DFT results

Within r²SCAN, CHfNTi (space group R3m) is found to have a calculated density of 9.55 g/cm^3, a formation energy ΔEcp relative to the most competing phases of 53 meV/atom, a cohesive energy per atom of 7.35 eV/atom and a DOS at the Fermi level of 0.30 per eV per atom.

Measurements on Cu2GeSe4Sr (Ama2) find a density of 5.279 g/cm³ (orthorhombic, single crystal, from X-ray cell). Within r²SCAN, Cu2GeSe4Sr (space group Ama2) is found to have a calculated density of 5.24 g/cm^3, a formation energy ΔEcp relative to the most competing phases of 12 meV/atom and a cohesive energy per atom of 3.76 eV/atom.

AgGeLu (space group P-62m) was studied in r²SCAN, where its calculated density equals 10.04 g/cm^3, its formation energy ΔEcp relative to the most competing phases equals -57 meV/atom, its cohesive energy per atom equals 4.33 eV/atom and its DOS at the Fermi level equals 0.10 per eV per atom.

Within r2SCAN+U, Ruddlesden–Popper Ca3Mn2O7 (space group Cmc2_1) is found to have a calculated density of 4.28 g/cm^3 and a formation energy ΔEcp relative to the most competing phases of 5 meV/atom.

Ca16ClF7N8 (space group P-1) was studied in HSE, where its calculated density equals 2.98 g/cm^3 and its formation energy ΔEcp relative to the most competing phases equals 20 meV/atom.

Within r²SCAN, Mn2Fe3Al4 (space group P-3m1) is found to have a calculated density of 5.44 g/cm^3, a formation energy ΔEcp relative to the most competing phases of 49 meV/atom, a cohesive energy per atom of 4.10 eV/atom and a DOS at the Fermi level of 0.50 per eV per atom.

AlTaZn (space group Amm2) was studied in r²SCAN, where its calculated density equals 10.12 g/cm^3, its formation energy ΔEcp relative to the most competing phases equals 16 meV/atom, its cohesive energy per atom equals 4.66 eV/atom and its DOS at the Fermi level equals 0.18 per eV per atom.

Within r²SCAN, Nd11Ir4In9 (space group Cmmm) is found to have a calculated density of 8.87 g/cm^3, a formation energy ΔEcp relative to the most competing phases of -37 meV/atom and a DOS at the Fermi level of 0.53 per eV per atom.

Within r2SCAN+rVV10, Pb3GeSe4 (space group Pm-3m) is found to have a calculated density of 7.64 g/cm^3, a formation energy ΔEcp relative to the most competing phases of 76 meV/atom and a cohesive energy per atom of 3.51 eV/atom.

Experimentally, OPb (Pbcm) has a density of 9.64 g/cm³ (massicot (orthorhombic)). Within rev-vdW-DF2, massicot (OPb) is found to have a calculated density of 9.33 g/cm^3 and a formation energy ΔEcp relative to the most competing phases of -188 meV/atom.

Within r2SCAN+rVV10, Y2SnSe (space group I41/amd) is found to have a calculated density of 5.78 g/cm^3, a formation energy ΔEcp relative to the most competing phases of 2 meV/atom, a cohesive energy per atom of 5.22 eV/atom and a DOS at the Fermi level of 0.17 per eV per atom.

Y16Rh15In (space group Fm-3m) was studied in r²SCAN, where its calculated density equals 7.87 g/cm^3, its formation energy ΔEcp relative to the most competing phases equals 26 meV/atom, its cohesive energy per atom equals 5.52 eV/atom and its DOS at the Fermi level equals 0.47 per eV per atom.